a-Se49Ge37Te14 | r2SCAN+rVV10 (remark: a learned potential made the glass) | electronic dielectric constant εel: 8.62 | static permittivity εs: 13.5
amorphous Sb45Se55 | r2SCAN+rVV10 (remark: a learned potential made the glass) | electronic dielectric constant εel: 11.5 | static permittivity εs: 28.6
amorphous Zn66Si22Ga12 oxide | r2SCAN+rVV10 (remark: a learned potential made the glass) | electronic dielectric constant εel: 3.35 | static permittivity εs: 9.70
amorphous Si67La33 oxynitride with 55% N | r2SCAN+rVV10 (remark: a learned potential made the glass) | electronic dielectric constant εel: 4.05 | static permittivity εs: 14.3
amorphous Zn63In37 oxide | r2SCAN+rVV10 (remark: a learned potential made the glass) | electronic dielectric constant εel: 4.51 | static permittivity εs: 14.0
amorphous Zr75Al15Ta10 oxide | r2SCAN+rVV10 (remark: a learned potential made the glass) | electronic dielectric constant εel: 4.42 | static permittivity εs: 20.9
a-PbO-Ta2O5 (molar ratio 66.7:33.3) | r2SCAN+rVV10 (remark: a learned potential made the glass) | electronic dielectric constant εel: 4.43 | static permittivity εs: 22.7
a-Te54Ga26Sb20 | r2SCAN+rVV10 (remark: a learned potential made the glass) | electronic dielectric constant εel: 14.2 | static permittivity εs: 29.1